Calculated properties

r²SCAN+rVV10 predicts that AuCrTe4 (P2/m) has a magnitude of the Cr spin magnetic moment with spin-orbit coupling of 3.14 Bohr magnetons.